r²SCAN with independent particles and HSE06's gap, at 589 nm gives NbZnLaCaN4 (I-4, tetragonal) a Δn at 589 nm (for hν < direct Eg) of 0.229 and an index of refraction at λ = 589 nm (if hν is below the direct bandgap) of 2.72. a photodiode's simulation (drift-diffusion, with HSE06's gap and AMSET on r²SCAN's bands) gives HfHg3Te2Br6 (P-3m1, trigonal) (wavelength: 355, thickness: 2000, diameter: 50, bias: 3, gap: HSE06, bands: semilocal) a photodiode cut-off frequency of 0.31 GHz, a QE (λ = 355 nm) of 83 %, a bandwidth × quantum efficiency of 0.26 GHz and a saturation photocurrent density of 83.9 A/cm². r²SCAN gives BiLa9P6S2 (P2/m, monoclinic) an E_f of -1.9 eV atom⁻¹. r²SCAN gives zinc metagermanate (Pca2_1, orthorhombic) (temperature: 300) a κL along the highest-κ direction at 300 K (r2SCAN, BTE) of 5.44 W/m-K, a κL (avg., isotopically pure, 300 K, r2SCAN-BTE) of 5.42 W/m-K, a four-phonon contribution to the total scattering rate of heat-carrying phonons at 300 K (BTE, r2SCAN) of 6.7 %, a phonon MFP at 50% of cumulative κL at 300 K from the Boltzmann transport equation with r2SCAN of 45.7 nm, a r2SCAN phonon thermal conductivity in the a direction at 300 K from Boltzmann transport theory of 5.30 W/m-K and a BTE-calculated b-direction phonon thermal conductivity κph at 300 K in r2SCAN of 5.44 W/m-K. r²SCAN gives Sn3Ir2Rh (Amm2, orthorhombic) a B0 of 164 GPa. r²SCAN with independent particles and HSE06's gap, where absorption reaches 1 per μm gives Si13F42 (Pm, monoclinic) an optical absorption edge taken at α = 1 μm⁻¹ of 3.13 eV. Boltzmann equation in r²SCAN gives ordered Cd0.15Zn0.85O (Pm, monoclinic) a wave-like tunneling fraction of the lattice thermal conductivity at 300 K from the Boltzmann transport equation with r2SCAN of 5.57 %, a lattice thermal conductivity anisotropy κ_max/κ_min at 300 K (r2SCAN) of 1.5, a lattice thermal conductivity along the least conductive direction at 300 K (r2SCAN) of 9.55 W/m-K, a mean phonon Γ/ω (r2SCAN, 300 K) of 0.9 % and a directionally averaged lattice thermal conductivity κL at 300 K from the r2SCAN phonon BTE of 11.12 W/m-K. r²SCAN gives Sn2Zn3Rb2Sb6 (I-43m, cubic) a mass density of 5.62 g/cm³, an energy above the lowest-energy combination of other phases of 22 meV atom⁻¹ and a crystal binding energy relative to isolated atoms of 2.38 eV atom⁻¹. r²SCAN predicts that the NiTh2C2(110) surface (I4/mmm, tetragonal) (no spin) has an E_surf of 1.2 J/m^2. r²SCAN predicts that WTi3 (P2_1/m, monoclinic) has a net magnetic moment μ of 0.0 μB/atom. DEVSIM and ngspice, from AMSET on HSE06's bands predicts that Pb2Se5 (C2, monoclinic) (level: amset-hse06, length: 12, thickness: 3, oxide: 0.7, gates: 2, supply: 0.6, off: -8) has a RO delay per stage of 7.7 ps and an energy consumption per cycle of one ring-oscillator stage of 2.62 fJ. r²SCAN predicts that the ScAlB2O6(10-14) surface (R-3, rhombohedral) has a valence band maximum below the vacuum level of 7.3 eV.